{"formula": "orthorhombic Pt2MnSi", "sg": "Pnma", "xc": "r2SCAN", "G-modulus [GPa]": 43, "E-modulus [GPa]": 118}
{"formula": "trigonal InGeTe3", "sg": "P-31m", "xc": "HSE06+D3", "remark": "relaxed again to a c axis 8% shorter than its try's", "B (HSE06) [GPa]": 34, "modulus of rigidity from HSE06 [GPa]": 20, "HSE06 Young's modulus [GPa]": 50}